First-principles data

orthorhombic K2Cu5Te5 (No. 63), r2SCAN-optimized geometry with lattice parameters a < b < c by PBEsol + Boltzmann transport with a constant relaxation time (remark: the same calculation in r2SCAN missed its lab check on Hall coefficients for a constant mean free path; without dispersion, so weakly bound layers or chains may lie too far apart; a component's sign depends on the scattering that is assumed; may not be converged; so anisotropic that a polycrystal's value can lie far from the mean; numerically unsure, as it hardly conducts in one direction) → ordinary weak-field Hall coefficient at 295 K (negative if electron-like) (field along a) -182 ×10⁻¹⁰ m³/C, ordinary weak-field Hall coefficient at 295 K (negative if electron-like) (field along b) 13.0 ×10⁻¹⁰ m³/C, ordinary weak-field Hall coefficient at 295 K (negative if electron-like) (field along c) -4.47 ×10⁻¹⁰ m³/C, ordinary weak-field Hall coefficient at 295 K (negative if electron-like) (averaged over directions) -57.9 ×10⁻¹⁰ m³/C
cubic perovskite BaNbO3, r²SCAN geometry by PBEsol + Boltzmann transport with a constant mean free path (remark: the same calculation in r2SCAN missed its lab check) → ordinary weak-field Hall coefficient at 295 K (negative if electron-like) -3.23 ×10⁻¹⁰ m³/C
Heusler Au2ZrIn, r²SCAN geometry by r2SCAN + SOC + Boltzmann transport with a constant mean free path (remark: the same calculation in r2SCAN missed its lab check) → ordinary weak-field Hall coefficient at 295 K (negative if electron-like) -4.56 ×10⁻¹⁰ m³/C
MnP-type ZrTe (No. 62), r2SCAN-relaxed structure, b < c < a by LAK + Boltzmann transport with a constant relaxation time (remark: the same calculation in r2SCAN missed its lab check on Hall coefficients for a constant mean free path) → ordinary weak-field Hall coefficient at 295 K (negative if electron-like) (field along a) -14.3 ×10⁻¹⁰ m³/C, ordinary weak-field Hall coefficient at 295 K (negative if electron-like) (field along b) 17.3 ×10⁻¹⁰ m³/C, ordinary weak-field Hall coefficient at 295 K (negative if electron-like) (field along c) -13.6 ×10⁻¹⁰ m³/C, ordinary weak-field Hall coefficient at 295 K (negative if electron-like) (averaged over directions) -3.53 ×10⁻¹⁰ m³/C
tetragonal Ti3Pd5 (No. 123), r²SCAN geometry by r2SCAN + Boltzmann transport with a constant relaxation time (remark: this method missed its lab check on Hall coefficients for a constant mean free path; the lattice has imaginary phonons at 295 K in one or more functionals; the mean Hall coefficient's sign depends on the scattering that is assumed; so anisotropic that a polycrystal's value can lie far from the mean) → ordinary weak-field Hall coefficient at 295 K (negative if electron-like) (field along a) -3.63 ×10⁻¹⁰ m³/C, ordinary weak-field Hall coefficient at 295 K (negative if electron-like) (field along c) 0.785 ×10⁻¹⁰ m³/C, ordinary weak-field Hall coefficient at 295 K (negative if electron-like) (averaged over directions) -2.16 ×10⁻¹⁰ m³/C
tetragonal BaPd2P2 (No. 123), r²SCAN geometry by r2SCAN + SOC + Boltzmann transport with a constant mean free path (remark: the same calculation in r2SCAN missed its lab check; so anisotropic that a polycrystal's value can lie far from the mean) → ordinary weak-field Hall coefficient at 295 K (negative if electron-like) (field along a) 3.37 ×10⁻¹⁰ m³/C, ordinary weak-field Hall coefficient at 295 K (negative if electron-like) (field along c) -1.33 ×10⁻¹⁰ m³/C, ordinary weak-field Hall coefficient at 295 K (negative if electron-like) (averaged over directions) 1.80 ×10⁻¹⁰ m³/C
cubic ZrPt3, r²SCAN geometry by HSE06 + Boltzmann transport with a constant mean free path (remark: the same calculation in r2SCAN missed its lab check; the mean Hall coefficient's sign depends on the scattering that is assumed) → ordinary weak-field Hall coefficient at 295 K (negative if electron-like) -19.8 ×10⁻¹⁰ m³/C
tetragonal RhIn3 (No. 136), r²SCAN geometry by HSE06 + Boltzmann transport with a constant relaxation time (remark: the same calculation in r2SCAN missed its lab check on Hall coefficients for a constant mean free path; a component's sign depends on the scattering that is assumed) → ordinary weak-field Hall coefficient at 295 K (negative if electron-like) (field along a) -3.10 ×10⁻¹⁰ m³/C, ordinary weak-field Hall coefficient at 295 K (negative if electron-like) (field along c) -19.1 ×10⁻¹⁰ m³/C, ordinary weak-field Hall coefficient at 295 K (negative if electron-like) (averaged over directions) -8.44 ×10⁻¹⁰ m³/C